Formula  Symmetry  System  Functional  Result
Al2BAs3  P3m1, trigonal  (0001)-plane biaxial strain: +3%, cell clamped out of plane  MACE-MPA-0 (machine-learned potential)  total energy per atom referenced to zero strain 20.65 meV/atom; half-trace of the in-plane stress tensor (compression negative) 5.118 GPa
Hf2Si  I4/mcm, tetragonal  -1.2% biaxial strain parallel to (001)  PET-OMAD-S (machine-learned potential)  total energy per atom referenced to zero strain 3.799 meV/atom; half-trace of the in-plane stress tensor (compression negative) -2.843 GPa
Sc2O2Se  P-3m1, trigonal  [0001] axis strained uniaxially by -3%  SevenNet-l3i5 (machine-learned potential)  total energy per atom referenced to zero strain 5.840 meV/atom; longitudinal stress in uniaxial tension (+) or compression (−) -4.146 GPa
NiAs-type NbS  P6_3/mmc, hexagonal  [1-100] axis strained uniaxially by -2%  MACE-MPA-0 (machine-learned potential)  total energy per atom referenced to zero strain 3.012 meV/atom; longitudinal stress in uniaxial tension (+) or compression (−) -3.169 GPa